Compound, Symmetry, System, Functional, Remark, Result
Al1 Cu2 Ga1 O4, "P-3m1, trigonal", "tin dopant on an aluminum site, biaxial ε_∥ = -1.2% on (0001), doping level 1/4", MACE-MPA-0 (machine-learned potential), -, substitutional energy 5.67 eV
Al3 As2 Ga2 P3, "Imm2, orthorhombic", "neutral phosphorus self-interstitial, 30-site supercell", MS2, -, calculated width of the largest electronic gap close to E_F 0.709 eV; calculated energy gap between occupied and unoccupied states 0.208 eV
Al4 Cu1 Ru1, "P4/mmm, tetragonal", -, DFT-LDA, -, density of states N(E) averaged over approximately E_F ± 0.4 eV 0.364 states/eV per atom
Al4SeS3, P3m1, "neutral Al vacancy (site 3 of 4), 32-atom cell", r²SCAN+D3(BJ), doubtful, total magnetic moment per cell 0.122 μ_B; highest spin moment of any atom 0.005 μ_B